DFT results

ScCu<sub>5</sub>Ga<sub>6</sub>Si [P1], middle pair | DFT (r2SCAN) | shortest Si–Si distance 3.192 Å
Mn<sub>5</sub>ZnGa<sub>4</sub>(110) slab [P4/mmm], film thickness 7.6 Å | hybrid DFT (HSE06) (remark: doubtful: it includes the strain energy of another functional's geometry) | surface formation energy 0.75 J/m^2
Mo2Cr2CN3 [P3m1], V substituting for Cr (site 1 of 2), 25% V | DFT (r2SCAN) | density of states N(E) averaged over approximately E<sub>F</sub> ± 0.4 eV 0.440 states/eV per atom
CuAg<sub>3</sub>Zn<sub>2</sub>Zr<sub>2</sub>Se<sub>8</sub> [C2] | MN15 | computed E<sub>gap</sub> 3.28 eV
LuHCl [R-3m] | vdW-DF-cx | atomic volume 16.7 Å³ per atom
Zr<sub>2</sub>Sn, film with its surfaces parallel to the (100) planes, thickness ~8 Å, Pb replacing the outermost Sn atoms | WC | density of states N(E) averaged over approximately E<sub>F</sub> ± 0.2 eV 1.290 states/eV per atom
Mn<sub>2</sub>Pt<sub>9</sub>Pd [P4/mmm] | DFT (r2SCAN) | lattice constant a 3.915 Å | c 11.77 Å
RbNaSe(100) slab [P4/nmm], film thickness 9.6 Å | MGGAC | VBM depth below vacuum 3.89 eV